GaN2Sc [P4/mmm]; GGA-PBE (remark: doubtful); polycrystalline shear modulus in the Voigt-Reuss-Hill approximation: 129.6 GPa; VRH-averaged elastic modulus E: 317.1 GPa; second-order elastic constant C11: 397.7 GPa; second-order elastic constant C12: 57.46 GPa; second-order elastic constant C13: 126.9 GPa; second-order elastic constant C33: 302.4 GPa